HSE06 with spin-orbit coupling gives Ag3SbSe2S2 (C2) a difference between the direct and fundamental band gaps (HSE06+SOC) of 0.00 eV and a spin–orbit lowering of the HSE06 gap E_g of 0.01 eV. HSE06 with spin-orbit coupling gives BaGa2As2 (P21/c) a difference between the direct and fundamental band gaps (HSE06+SOC) of 0.15 eV and a spin–orbit lowering of the HSE06 gap E_g of 0.01 eV. HSE06 with spin-orbit coupling predicts that Cd2SnGeAs4 (I-4) has a difference between the direct and fundamental band gaps (HSE06+SOC) of 0.00 eV and a spin–orbit lowering of the HSE06 gap E_g of 0.08 eV. HSE06 with spin-orbit coupling gives Sr3(AsO4)2 (R-3m) a difference between the direct and fundamental band gaps (HSE06+SOC) of 0.07 eV and a spin–orbit lowering of the HSE06 gap E_g of 0.01 eV.